Calculated properties

Compound, Space group, Functional, Result
orthorhombic LaCo₂GaN, Cmcm, r2SCAN, states at the Fermi level per eV per atom of its element (La 5d) 0.29; states at the Fermi level per eV per atom of its element (La 4f) 0.060; states at the Fermi level per eV per atom of its element (Co 3d) 0.62; states at the Fermi level per eV per atom of its element (Ga 4s) 0.027; states at the Fermi level per eV per atom of its element (Ga 4p) 0.19; states at the Fermi level per eV per atom of its element (N 2p) 0.16
Nb5Pd4P4, I4/m, r2SCAN, states at the Fermi level per eV per atom of its element (Nb 4d) 0.70; states at the Fermi level per eV per atom of its element (Pd 4d) 0.25; states at the Fermi level per eV per atom of its element (P 3p) 0.10